Calculations on Ba<sub>3</sub>CaRu<sub>4</sub>O<sub>12</sub> (#38) with r2SCAN (remark: doubtful: it includes the strain energy of another functional's geometry) yield a mixing energy relative to CaRuO<sub>3</sub> and BaRuO<sub>3</sub> in the Pnma structure of 16.59 meV per atom.